Task: estimate the optPBE-vdW result for Cs6Na3Ir3O2Cl16 (space group P1) (close pair) (remark: doubtful: it includes the strain energy of another functional's geometry).
Answer: energy change ΔE on forming the pair from isolated defects -0.356 eV

Task: estimate the GGA-PBEsol result for MnMo5Ru2C4N4 (space group P3m1) (close pair) (remark: doubtful: the cells may differ in a second way, such as a distortion that only some of them made, so their differences needn't come from the stated change).
Answer: energy change ΔE on forming the pair from isolated defects -0.301 eV

Task: estimate the GGA-PBEsol result for Pt8ZrSn7 intermetallic (space group C2/m) (close pair) (remark: doubtful).
Answer: energy change ΔE on forming the pair from isolated defects -0.009 eV

Task: estimate the HSE result for YSc6InSiN7 (space group P1) (far pair) (remark: doubtful: it includes the strain energy of another functional's geometry).
Answer: energy change ΔE on forming the pair from isolated defects -1.967 eV

Task: estimate the r2SCAN+D3(BJ)+SOC result for Ca2Hf2Ge2O9Cl (space group P1) (middle pair) (remark: doubtful: it includes the strain energy of another functional's geometry).
Answer: energy change ΔE on forming the pair from isolated defects -2.982 eV

Q: What does GGA-PBEsol give for MgZn3Sn2SO7 (space group Cm) (middle pair)?
A: The energy change ΔE on forming the pair from isolated defects is -0.768 eV.

Q: What does SevenNet-0 (machine-learned potential) give for Ca2Sc2AlZn7 (space group Cmm2) (close pair)?
A: The energy change ΔE on forming the pair from isolated defects is 0.025 eV.

Task: estimate the optPBE-vdW result for the magnesium palladium gold phosphide Mg4Pd9AuP4 (space group Cm) (close pair) (remark: doubtful: it includes the strain energy of another functional's geometry).
Answer: energy change ΔE on forming the pair from isolated defects 0.713 eV

Q: What does PET-OMat-S (machine-learned potential) give for In7Al28As12S2Sb21 (space group P1) (middle pair)?
A: The energy change ΔE on forming the pair from isolated defects is 0.093 eV.

Q: What does PET-OMat-S (machine-learned potential) give for Na3Sr3La3O2F16 (space group P1) (far pair)?
A: The energy change ΔE on forming the pair from isolated defects is 0.110 eV.

Task: estimate the HSE result for Ba4BO7 (space group P1) (far pair) (remark: doubtful: it includes the strain energy of another functional's geometry).
Answer: energy change ΔE on forming the pair from isolated defects -0.654 eV

Q: What does HISS give for Zr4Ti7VMo4 intermetallic (space group I4/mmm) (middle pair) (remark: doubtful: it includes the strain energy of another functional's geometry)?
A: The energy change ΔE on forming the pair from isolated defects is 0.038 eV.

Q: What does mBEEF give for Mg7BeC16 (space group Cm) (close pair) (remark: doubtful: it includes the strain energy of another functional's geometry)?
A: The energy change ΔE on forming the pair from isolated defects is -0.676 eV.

Task: estimate the PET-OMat-S (machine-learned potential) result for In4Al7GeAs10Sb2 (space group P3m1) (middle pair).
Answer: energy change ΔE on forming the pair from isolated defects -0.005 eV

Q: What does vdW-DF-cx give for In2CdGa5Se6S2 (space group Cm) (far pair) (remark: doubtful: it includes the strain energy of another functional's geometry)?
A: The energy change ΔE on forming the pair from isolated defects is 0.201 eV.

Task: estimate the r²SCAN result for Sn3Ge6Si14P (space group P1) (middle pair).
Answer: energy change ΔE on forming the pair from isolated defects 0.557 eV

Task: estimate the EAM (force field) result for Pt2Au19Cu14 intermetallic (space group R-3) (far pair).
Answer: energy change ΔE on forming the pair from isolated defects -0.029 eV

Task: estimate the r²SCAN result for the lanthanum manganese ruthenium antimonide La3MnRu5Sb6 (space group Cmm2) (close pair) (remark: doubtful: the cell, or its vacuum, may be too small for this result).
Answer: energy change ΔE on forming the pair from isolated defects 0.076 eV

Q: What does GGA-PBEsol give for Ba4Sr2O5N (space group P1) (middle pair) (remark: doubtful: the cell, or its vacuum, may be too small for this result)?
A: The energy change ΔE on forming the pair from isolated defects is -0.101 eV.

Q: What does r²SCAN give for Mg7InCu2Ga2 intermetallic (space group I2_12_12_1) (far pair) (remark: doubtful: the cell, or its vacuum, may be too small for this result)?
A: The energy change ΔE on forming the pair from isolated defects is 0.111 eV.

Task: estimate the HSE06+D3(BJ) result for Cd2Sn4Zn2O7N (space group P1) (close pair) (remark: doubtful: it includes the strain energy of another functional's geometry).
Answer: energy change ΔE on forming the pair from isolated defects 0.119 eV

Q: What does r²SCAN give for Zr2Co12GaSi6 (space group Pm) (far pair)?
A: The energy change ΔE on forming the pair from isolated defects is 0.586 eV.

Task: estimate the GGA-PBEsol result for GaPb7S4Te4 (space group Cm) (close pair) (remark: doubtful: the reference from which the result counts may be unsound).
Answer: energy change ΔE on forming the pair from isolated defects -0.159 eV

Task: estimate the BEEF-vdW result for AlSn5Ge8Te14 (space group Cm) (middle pair) (remark: doubtful: it includes the strain energy of another functional's geometry).
Answer: energy change ΔE on forming the pair from isolated defects -0.151 eV

Task: estimate the r2SCAN-L result for the cadmium gallium phosphide Cd4GaP7 (space group P1) (close pair) (remark: doubtful: it includes the strain energy of another functional's geometry).
Answer: energy change ΔE on forming the pair from isolated defects 0.006 eV

Q: What does r²SCAN give for Ca5LaAg4Ga2 (space group I4mm) (far pair) (remark: doubtful)?
A: The energy change ΔE on forming the pair from isolated defects is -0.273 eV.

Q: What does HSE03 give for Ti7PtC5 (space group Cm) (far pair) (remark: doubtful: it includes the strain energy of another functional's geometry)?
A: The energy change ΔE on forming the pair from isolated defects is 1.042 eV.

Task: estimate the PET-OMat-S+D3(BJ) (machine-learned potential) result for Ga7NiSb8 (space group Fmm2) (close pair).
Answer: energy change ΔE on forming the pair from isolated defects 0.013 eV

Q: What does BEEF-vdW give for Ga9TeSe5S3 (space group P31m) (close pair) (remark: doubtful: it includes the strain energy of another functional's geometry)?
A: The energy change ΔE on forming the pair from isolated defects is 0.041 eV.

Task: estimate the MACE-MPA-0 (machine-learned potential) result for Nb24Te7Br (space group Pmmm) (middle pair).
Answer: energy change ΔE on forming the pair from isolated defects 0.108 eV

Task: estimate the HSE result for Ru8PtRh3 (space group P-1) (middle pair) (remark: doubtful: it includes the strain energy of another functional's geometry).
Answer: energy change ΔE on forming the pair from isolated defects -0.019 eV

Q: What does PET-OMat-S (machine-learned potential) give for the magnesium aluminum germanide Mg4Al7Ge (space group C2) (far pair)?
A: The energy change ΔE on forming the pair from isolated defects is -0.091 eV.